First-principles data

[r²SCAN+rVV10 shifted to the HSE06 gap] C20H22Br2I2N8O4S2 (P-1): refractive index n (λ → ∞) = 1.90, electronic contribution to the dielectric constant = 3.63, RI at 589 nm = 2.00, Δn(λ → ∞) = 0.428, double refraction for 589 nm light = 0.575, Abbe number (νd) = 11
[r²SCAN+rVV10 shifted to the HSE06 gap] indium(III) selenide (P-3m1): refractive index n (λ → ∞) = 3.03, electronic contribution to the dielectric constant = 9.16, RI at 589 nm = 3.36, Δn(λ → ∞) = 0.034, double refraction for 589 nm light = 0.105, direct absorption onset at α = 1 μm⁻¹ = 1.18 eV; vs expt.: In2Se3 (phase not stated): electronic permittivity 9.53
[r²SCAN+rVV10 shifted to the HSE06 gap] ZrAgRbSeS2 (P21/m): refractive index n (λ → ∞) = 2.57, electronic contribution to the dielectric constant = 6.59, RI at 589 nm = 2.93, Δn(λ → ∞) = 0.305, double refraction for 589 nm light = 0.500, direct absorption onset at α = 1 μm⁻¹ = 2.05 eV
[r²SCAN+rVV10 shifted to the HSE06 gap] Cs3KH4 (Cmmm): refractive index n (λ → ∞) = 1.68, electronic contribution to the dielectric constant = 2.84, RI at 589 nm = 1.74, Δn(λ → ∞) = 0.003, double refraction for 589 nm light = 0.003, Abbe number (νd) = 15
[r²SCAN shifted to the HSE06 gap] BaCa2(CO3)2F2 (Cmcm): refractive index n (λ → ∞) = 1.61, electronic contribution to the dielectric constant = 2.59, RI at 589 nm = 1.62, Δn(λ → ∞) = 0.125, double refraction for 589 nm light = 0.131, Abbe number (νd) = 72; vs expt.: refractive index 1.612 (podlesnoite, at 589 nm, middle principal value)
[r²SCAN+rVV10 shifted to the HSE06 gap] Rb3FrS2 (P-4m2): refractive index n (λ → ∞) = 1.83, electronic contribution to the dielectric constant = 3.36, RI at 589 nm = 1.92, Δn(λ → ∞) = 0.003, double refraction for 589 nm light = 0.004, direct absorption onset at α = 1 μm⁻¹ = 3.23 eV
[r²SCAN+rVV10 shifted to the HSE06 gap] NaAgReCl6 (P-31c): refractive index n (λ → ∞) = 2.02, electronic contribution to the dielectric constant = 4.07, RI at 589 nm = 2.12, Δn(λ → ∞) = 0.015, double refraction for 589 nm light = 0.025, Abbe number (νd) = 11
[r²SCAN shifted to the HSE06 gap] Pd3Li2O4 (Immm): refractive index n (λ → ∞) = 2.63, electronic contribution to the dielectric constant = 6.93, RI at 589 nm = 2.88, Δn(λ → ∞) = 0.481, double refraction for 589 nm light = 0.688, direct absorption onset at α = 1 μm⁻¹ = 2.83 eV
[r²SCAN+rVV10 shifted to the HSE06 gap] C19H17ClO (P21): refractive index n (λ → ∞) = 1.82, electronic contribution to the dielectric constant = 3.30, RI at 589 nm = 1.88, Δn(λ → ∞) = 0.104, double refraction for 589 nm light = 0.129, Abbe number (νd) = 17
[r²SCAN shifted to the HSE06 gap] AgP2O6 (Cmcm): refractive index n (λ → ∞) = 2.11, electronic contribution to the dielectric constant = 4.43, RI at 589 nm = 2.75, Δn(λ → ∞) = 0.762, double refraction for 589 nm light = 1.640, direct absorption onset at α = 1 μm⁻¹ = 2.46 eV
[r²SCAN shifted to the HSE06 gap] copper ultraphosphate (P-1): refractive index n (λ → ∞) = 1.56, electronic contribution to the dielectric constant = 2.44, RI at 589 nm = 1.57, Δn(λ → ∞) = 0.031, double refraction for 589 nm light = 0.035, Abbe number (νd) = 82
[r²SCAN shifted to the HSE06 gap] GaPt2Ti2Sb (I-42d): refractive index n (λ → ∞) = 4.05, electronic contribution to the dielectric constant = 16.4, RI at 589 nm = 5.63, Δn(λ → ∞) = 0.002, double refraction for 589 nm light = 0.134, direct absorption onset at α = 1 μm⁻¹ = 1.78 eV
[r²SCAN shifted to the HSE06 gap] Ti5Na8O14 (P-1): refractive index n (λ → ∞) = 1.91, electronic contribution to the dielectric constant = 3.64, RI at 589 nm = 1.95, Δn(λ → ∞) = 0.014, double refraction for 589 nm light = 0.015, Abbe number (νd) = 29
[r²SCAN+rVV10 shifted to the HSE06 gap] AgCsS (Cmcm): refractive index n (λ → ∞) = 2.08, electronic contribution to the dielectric constant = 4.32, RI at 589 nm = 2.18, Δn(λ → ∞) = 0.214, double refraction for 589 nm light = 0.257, Abbe number (νd) = 14
[r²SCAN shifted to the HSE06 gap] magnesium nitrate (Pa-3): refractive index n (λ → ∞) = 1.60, electronic contribution to the dielectric constant = 2.57, RI at 589 nm = 1.63, Abbe number (νd) = 39, direct absorption onset at α = 1 μm⁻¹ = 5.95 eV, calculated optical absorption onset relative to Eg = 0.00 eV
[r²SCAN shifted to the HSE06 gap] Nb3K3Si2O13 (P-62c): refractive index n (λ → ∞) = 1.98, electronic contribution to the dielectric constant = 3.92, RI at 589 nm = 2.04, Δn(λ → ∞) = 0.117, double refraction for 589 nm light = 0.143, Abbe number (νd) = 21
[r²SCAN+U shifted to the HSE06 gap] MnVP2O7 (C2): refractive index n (λ → ∞) = 1.72, electronic contribution to the dielectric constant = 2.97, RI at 589 nm = 1.74, Δn(λ → ∞) = 0.031, double refraction for 589 nm light = 0.035, Abbe number (νd) = 51
[r²SCAN shifted to the HSE06 gap] CuP3O9 (P212121): refractive index n (λ → ∞) = 1.89, electronic contribution to the dielectric constant = 3.56, RI at 589 nm = 2.11, Δn(λ → ∞) = 0.008, double refraction for 589 nm light = 0.028, direct absorption onset at α = 1 μm⁻¹ = 2.32 eV
[r²SCAN+U shifted to the HSE06 gap] rubidium tetrafluoroferrate(III) (P4/mbm): refractive index n (λ → ∞) = 1.52, electronic contribution to the dielectric constant = 2.30, RI at 589 nm = 1.53, Δn(λ → ∞) = 0.024, double refraction for 589 nm light = 0.026, Abbe number (νd) = 43
[r²SCAN+U shifted to the HSE06 gap] NiCO3 (R-3c): refractive index n (λ → ∞) = 1.82, electronic contribution to the dielectric constant = 3.32, RI at 589 nm = 1.85, Δn(λ → ∞) = 0.223, double refraction for 589 nm light = 0.236, Abbe number (νd) = 46; vs expt.: refractive index 1.721 (calcite type, at 589 nm, along c)
[r²SCAN+rVV10 shifted to the HSE06 gap] Na3Y2TiTe6 (C2/m): refractive index n (λ → ∞) = 2.59, electronic contribution to the dielectric constant = 6.71, RI at 589 nm = 2.79, Δn(λ → ∞) = 0.256, double refraction for 589 nm light = 0.242, direct absorption onset at α = 1 μm⁻¹ = 1.89 eV
[r²SCAN+rVV10 shifted to the HSE06 gap] C18H24N4O8S2 (P-1): refractive index n (λ → ∞) = 1.73, electronic contribution to the dielectric constant = 2.98, RI at 589 nm = 1.77, Δn(λ → ∞) = 0.327, double refraction for 589 nm light = 0.376, Abbe number (νd) = 21
[r²SCAN shifted to the HSE06 gap] MgBaH4 (Cmcm): refractive index n (λ → ∞) = 1.98, electronic contribution to the dielectric constant = 3.92, RI at 589 nm = 2.05, Δn(λ → ∞) = 0.044, double refraction for 589 nm light = 0.048, Abbe number (νd) = 19
[r²SCAN shifted to the HSE06 gap] KCd2AtO6 (R3): refractive index n (λ → ∞) = 2.03, electronic contribution to the dielectric constant = 4.14, RI at 589 nm = 2.19, Δn(λ → ∞) = 0.022, double refraction for 589 nm light = 0.022, direct absorption onset at α = 1 μm⁻¹ = 2.52 eV
[r²SCAN shifted to the HSE06 gap] CdBa3Si2O8 (P-3m1): refractive index n (λ → ∞) = 1.80, electronic contribution to the dielectric constant = 3.24, RI at 589 nm = 1.82, Δn(λ → ∞) = 0.044, double refraction for 589 nm light = 0.047, Abbe number (νd) = 52
[r²SCAN+rVV10 shifted to the HSE06 gap] Ag2RbAsS4 (I222): refractive index n (λ → ∞) = 2.37, electronic contribution to the dielectric constant = 5.62, RI at 589 nm = 2.54, Δn(λ → ∞) = 0.144, double refraction for 589 nm light = 0.188, direct absorption onset at α = 1 μm⁻¹ = 2.66 eV
[r²SCAN+rVV10 shifted to the HSE06 gap] LaCsTe2 (P63/mmc): refractive index n (λ → ∞) = 2.40, electronic contribution to the dielectric constant = 5.76, RI at 589 nm = 2.66, Δn(λ → ∞) = 0.103, double refraction for 589 nm light = 0.173, direct absorption onset at α = 1 μm⁻¹ = 2.73 eV
[r²SCAN+rVV10 shifted to the HSE06 gap] Ga2MgLiBr5 (Cmc21): refractive index n (λ → ∞) = 2.11, electronic contribution to the dielectric constant = 4.44, RI at 589 nm = 2.21, Δn(λ → ∞) = 0.048, double refraction for 589 nm light = 0.061, Abbe number (νd) = 14
[r²SCAN shifted to the HSE06 gap] ReNa3F8 (I4/mmm): refractive index n (λ → ∞) = 1.55, electronic contribution to the dielectric constant = 2.41, RI at 589 nm = 1.57, Δn(λ → ∞) = 0.001, double refraction for 589 nm light = 0.000, Abbe number (νd) = 49
[r²SCAN+rVV10 shifted to the HSE06 gap] AlInBaTe4 (P4/nbm): refractive index n (λ → ∞) = 2.63, electronic contribution to the dielectric constant = 6.94, RI at 589 nm = 3.00, Δn(λ → ∞) = 0.244, double refraction for 589 nm light = 0.377, direct absorption onset at α = 1 μm⁻¹ = 2.03 eV
[r²SCAN shifted to the HSE06 gap] Ba2LuB2O6Cl (P21/m): refractive index n (λ → ∞) = 1.76, electronic contribution to the dielectric constant = 3.09, RI at 589 nm = 1.78, Δn(λ → ∞) = 0.064, double refraction for 589 nm light = 0.067, Abbe number (νd) = 56
[r²SCAN+U shifted to the HSE06 gap] FeAsO2Cl (P21/m): refractive index n (λ → ∞) = 2.04, electronic contribution to the dielectric constant = 4.18, RI at 589 nm = 2.10, Δn(λ → ∞) = 0.122, double refraction for 589 nm light = 0.133, Abbe number (νd) = 28